Task: estimate the r2SCAN+rVV10 result for one Kr atom in amorphous SiO2 (at one cell's bottleneck, in a ring of 7 Si and 7 O atoms, centred 2.19 Å from the nearest atom of the undisturbed glass, closest contact Kr to O 2.63 Å, at the transition state) (remark: a learned potential made the glass).
Answer: harmonic wavenumber of the guest with the glass held still (highest mode) 190 cm-1 and harmonic wavenumber of the guest with the glass held still (2nd highest mode) 140 cm-1

Task: estimate the harmonic transition-state theory on rev-vdW-DF2 result for *Al(N(CH3)2)2I → *Al(N(CH3)2)I + *N(CH3)2 over γ-TiAl(110) (Al-terminated) (remark: this method missed its lab check on barriers).
Answer: log10 of the forward rate constant in s⁻¹ (200 °C) 5.3, log10 of the forward rate constant in s⁻¹ (300 °C) 6.7, log10 of the forward rate constant in s⁻¹ (400 °C) 7.7, log10 of the backward rate constant in s⁻¹ (300 °C, per site at unit coverages) 6.1 and log10 of the reaction probability per collision from the gas (300 °C) 0.0

Task: estimate the ωB97M-V/SMD//B3LYP-D4 result for the aqueous cleavage of the Si-Si bond of Si(AsH2)(SiH3)(OH)-SiH3 (a cluster model of silicon with arsenic) by HF2⁻ (extra explicit waters: 3, etchant: 1 M, mechanism: associative) (remark: this method missed its lab check).
Answer: electronic energy of the product complex relative to the separated reactants -156.6 kJ/mol

Task: estimate the DFT-HSE06 result for the F_C-N_C complex in 4H-CSi (most stable configuration of each charge state) (remark: not checked against measurements).
Answer: change in formation energy at a hydrostatic volume change of -1.5% (charge 0) 113 meV, change in formation energy at a hydrostatic volume change of +1.5% (charge 0) -117 meV, change in formation energy at -2% biaxial strain in the (001) plane (charge 0) -196 meV, change in formation energy at +2% biaxial strain in the (001) plane (charge 0) 60 meV, change in formation energy at -1% strain under uniaxial stress along [100] in the most favourable orientation (charge 0) -145 meV and change in formation energy at +1% strain under uniaxial stress along [100] in the most favourable orientation (charge 0) -40 meV

Q: What does scalar-relativistic LDA give for the isolated neutral Cd–Au diatomic system (lowest-lying state found, unrestricted orbitals) (remark: unlike r2SCAN's)?
A: The net number of unpaired spins (0.5 Å apart) is 3, the net number of unpaired spins (1 Å apart) is 1 and the net number of unpaired spins (1.1 Å apart) is 1.

Q: What does harmonic transition-state theory on rev-vdW-DF2 give for splitting of CH3OH* into CH3* + OH* on the mixed aluminum/nickel-terminated NiAl(110) surface (remark: this method missed its lab check on barriers; a structure isn't fully relaxed)?
A: The log10 of the forward rate constant in s⁻¹ (200 °C) is 1.1, the log10 of the forward rate constant in s⁻¹ (300 °C) is 3.4, the log10 of the forward rate constant in s⁻¹ (400 °C) is 5.0, the log10 of the backward rate constant in s⁻¹ (300 °C, per site at unit coverages) is -0.7 and the log10 of the reaction probability per collision from the gas (300 °C) is -6.6.

Q: What does ωB97M-V//ωB97X-D3(BJ) give for gaseous IrO2Cl2 (name: dichlorodioxoiridium) (remark: not checked against measurements; unsure, as CCSD(T) disagrees; the double hybrid and the other functionals disagree)?
A: The vertical ionization energy is 10.28 eV.

Q: What does a collision-limit estimate on PBE0-D3(BJ) give for the gas-phase reaction In(OAc)3 → In(OAc)2 + OAc (remark: not checked against measurements)?
A: The log10 of an upper bound on the high-pressure rate constant in s⁻¹ (200 °C) is -21.9, the log10 of an upper bound on the high-pressure rate constant in s⁻¹ (300 °C) is -14.6 and the log10 of an upper bound on the high-pressure rate constant in s⁻¹ (400 °C) is -9.5.

Task: estimate the ωB97M-V//ωB97X-D3(BJ) result for gaseous WO(OMe) (name: methoxooxotungsten).
Answer: W 5d share of the orbital emptied by vertical ionization 44 %, W 6s share of the orbital emptied by vertical ionization 37 %, O 2p share of the orbital emptied by vertical ionization 13 %, share of the orbital emptied by vertical ionization that lies outside the free atoms' occupied shells 5 % and root-mean-square radius of the orbital emptied by vertical ionization 1.5 Å

Task: estimate the r2SCAN-D4//ωB97X-D3(BJ) result for Cl⁻ formation via the gas-phase ion-pair process YCl + e → Cl⁻ + Y⁺ + e (remark: not checked against measurements; a ground state's spin is unsure).
Answer: thermochemical threshold energy at 0 K 7.58 eV

Task: estimate the DFT-r2SCAN result for an O atom (bonded to 4 In; to 3 In without the defect; 2.94 Å from the defect) at interstitial H (charge -1; as a hydroxyl; nearest metals In at 2.6 Å, In at 2.7 Å, In at 2.7 Å, Zn at 2.9 Å and Zn at 3.1 Å) in a-InZnO (In:Zn = 1:1) (remark: such values missed their lab check; a learned potential made the glass; metals trap two of the electrons, and in HSE06 such forms are almost never as stable as charge +1; includes a lasting rearrangement of the glass).
Answer: quadrupole coupling C_Q of ¹⁷O -2.65 MHz and field-gradient asymmetry η 0.36

Task: estimate the TASK on r2SCAN geometries result for β-Ga2O3 (C2/m) containing W_Ga defects at 9.5×10²⁰ cm⁻³ (2.5% of all Ga sites) (neutral impurity under periodic boundary conditions, site surrounded by 6 O, cell held at the undoped r2SCAN lattice, without spin-orbit coupling) (remark: not checked against measurements).
Answer: calculated mean energy of the second-lowest majority-spin W d level in the gap (above the valence band edge) 3.78 eV, calculated bottom of the second-lowest majority-spin W d level in the gap (above the valence band edge) 3.77 eV, calculated top of the second-lowest majority-spin W d level in the gap (above the valence band edge) 3.78 eV, filling of the second-lowest majority-spin W d level in the gap 100 % and share on W of the second-lowest majority-spin W d level in the gap 79 %